crystal, space group, system, functional, remark, substitution energy E_sub [eV]
ordered Hf₀.₅Ti₀.₅TaGe, I4mm, "substitutional lead on the tantalum site (Pb_{Ta}), site fraction 1/10", PET-MAD-S 1.6 (machine-learned potential), -, 2.66
niobium rhodium arsenide NbRhAs₂, Pnma, "substitutional nickel on the rhodium site (Ni_{Rh}), site fraction 1/8", r²SCAN, -, 0.37
wurtz-stannite HgCu₂SiSe₄, -, "substitutional iron on the silicon site (Fe_{Si}), site fraction 1/4", PET-OMat-S (machine-learned potential), -, 0.99
Ag₃SbSe₃, R-3, "substitutional arsenic on the antimony site (As_{Sb}), site fraction 1/4", HSE, -, 0.69
Pt₄TiS₃Se₇, P3m1, "substitutional phosphorus on the sulfur site (P_{S}) (site 1 of 3), site fraction 1/9", HSE06+D3(BJ), -, 0.45
aluminum boride AlB₂, P6/mmm, "substitutional tin on the aluminum site (Sn_{Al}), site fraction 1/8", LDA, doubtful: it includes the strain energy of another functional's geometry, 3.54
Ru2GaB, P21/m, "Si substituting for Ga, 1 in 8", HSE, -, -0.39
Cr2Hf2C3, P-1, "Mo substituting for Cr, 1 in 10", BEEF-vdW, doubtful: it includes the strain energy of another functional's geometry, 0.11
MoAl₅ intermetallic, R-3c, "substitutional bismuth on the molybdenum site (Bi_{Mo}), site fraction 1/8", PET-MAD-S 1.6 (machine-learned potential), -, 4.65
vanadium selenide VSe, Cmcm, "substitutional molybdenum on the vanadium site (Mo_{V}), site fraction 1/16", WC, doubtful: it includes the strain energy of another functional's geometry, 1.84
BaIn2S2Se2, Cccm, "N substituting for S, 1 in 8", r²SCAN+D3(BJ)-ATM, -, 3.94
Y2GaTe, R-3m, "Sc substituting for Y, 1 in 14", GGA-PBEsol, -, 0.38
PtPdNi3, C2/m, "Au substituting for Pd, 1 in 6", PET-OMat-S (machine-learned potential), -, 0.21
Al, I4/mmm, "beryllium at a substitutional site (Be_{Al}), site fraction 1/36", MACE-MPA-0 (machine-learned potential), -, 0.73
La₄RuZn₂ intermetallic, C2/m, "substitutional nickel on the ruthenium site (Ni_{Ru}), site fraction 1/4", HSE, doubtful: it includes the strain energy of another functional's geometry, 0.67
ordered ZnSnP₁.₅Sb₀.₅, C2, "substitutional silicon on the antimony site (Si_{Sb}), site fraction 1/4", GGA-PBEsol, -, 0.76
yttrium silver sulfide YAgS₂, P3m1, "substitutional cadmium on the silver site (Cd_{Ag}), site fraction 1/9", r²SCAN+D3(BJ), -, 0.85
Ba₅Ag intermetallic, P4/mmm, "substitutional platinum on the silver site (Pt_{Ag}), site fraction 1/4", HSE, -, -0.98
Au₂Ag₇Sn₃ intermetallic, Amm2, "substitutional mercury on the gold site (Hg_{Au}), site fraction 1/6", r²SCAN, doubtful: it includes the strain energy of another functional's geometry, 0.23
Sn₂TiS₂Se₄, P-3m1, "substitutional chlorine on the selenium site (Cl_{Se}) (next to 3 Ti), site fraction 1/16", SevenNet-0+D3(BJ) (machine-learned potential), -, -1.01
Fr2WOCl5, I4mm, "N substituting for O, 1 in 4", r²SCAN, -, 2.85
Na2TlSbI6, R3, "Ag substituting for Na (site 1 of 2), 1 in 8", HSE, doubtful: it includes the strain energy of another functional's geometry, 2.16
tin telluride Sn₅Te₆, C2/m, "substitutional antimony on the tin site (Sb_{Sn}) (site 1 of 3), site fraction 1/15", HSE, doubtful: it includes the strain energy of another functional's geometry, 0.22
trirutile Ta₂ZnO₆, -, "substitutional iridium on the zinc site (Ir_{Zn}), site fraction 1/4", vdW-DF3-opt2, doubtful, 3.71
platinum sulfide PtS, P4₂/mmc, "substitutional beryllium on the platinum site (Be_{Pt}), site fraction 1/16", optB88-vdW, doubtful: it includes the strain energy of another functional's geometry, -0.39
spinel Ni₂GeO₄, -, "substitutional hydrogen on the oxygen site (H_{O}), site fraction 1/16", WC, doubtful: it includes the strain energy of another functional's geometry, 2.84
Al₂MgO₄ spinel, Fd-3m, "substitutional bismuth on the magnesium site (Bi_{Mg}), site fraction 1/8", SevenNet-l3i5 (machine-learned potential), -, 7.35
Ag₂BeSiS₄, I-4, "substitutional boron on the silicon site (B_{Si}), site fraction 1/5", GGA-PBEsol, -, 1.66
Rh3Cu, I4/mmm, "Ag substituting for Cu, 1 in 8", BEEF-vdW, doubtful: it includes the strain energy of another functional's geometry, 0.89
D024 Pt₃Ti, -, "substitutional cadmium on the titanium site (Cd_{Ti}) (site 2 of 2), site fraction 1/8", r²SCAN, -, 2.24
ordered Hf₀.₅Zr₀.₅GeAs, P4mm, "substitutional silicon on the arsenic site (Si_{As}) (5-fold site), site fraction 1/8", HSE, -, 1.52
SnGeSi₄, P-3m1, "substitutional indium on the tin site (In_{Sn}), site fraction 1/6", OFR2, doubtful: it includes the strain energy of another functional's geometry, 0.10